First-principles data

According to HISS, Zn on Hf's site near the interface of amorphous HfO2 on amorphous InGaZn4O7 (4.7 Å into the amorphous HfO2 from interface 1, at a site bonded to 7 O) (remark: one site in one model; its depth differs with its charge; the same calculation in HSE06 missed its lab check) has a Fermi level above the amorphous InGaZn4O7 VBM at which charge states 0 and -2 have equal formation energy of 2.19 eV. According to TASK, an O vacancy with added N near the interface of amorphous Al2O3 on amorphous InGaZn4O7 (1.0 Å into the amorphous InGaZn4O7 from interface 1) (remark: one site in one model; a metastable level in HSE06; the glass itself may hold the carrier; the same calculation in HSE06 missed its lab check) has a Fermi level above the amorphous InGaZn4O7 VBM at which charge states 0 and -1 have equal formation energy of 0.40 eV.